First-principles data

Task: estimate the RPBE//rev-vdW-DF2 result for H atom transfer from adsorbed C₂H₅ to the Si-terminated TaSi₂(10-12) surface, leaving C₂H₄*.
Answer: E_TS − E_IS, with the adsorbed reactant as initial state 1.18 eV

Q: What does RPBE//rev-vdW-DF2 give for the reaction Al(CH3)* → Al* + CH3* on Rh(111)?
A: The E_TS − E_IS, with the adsorbed reactant as initial state is 1.38 eV.

Task: estimate the RPBE//rev-vdW-DF2 result for cyclo[C(CHCH)CHCHCHCH]_ads → cyclo[C(CCH)CHCHCHCH]_ads + H_ads at the Al/Co-terminated CoAl(110) surface.
Answer: E_TS − E_IS, with the adsorbed reactant as initial state 0.80 eV

Q: What does r²SCAN+rVV10//rev-vdW-DF2 give for SiH₃Cl(ads) → SiH₃(ads) + Cl(ads) on the Mo(111) surface (remark: the same calculation in rev-vdW-DF2 missed its lab check; it probably has a faster way to split)?
A: The E_TS − E_IS, with the adsorbed reactant as initial state is 0.05 eV and the saddle-point energy with respect to the gaseous reactant is -2.12 eV.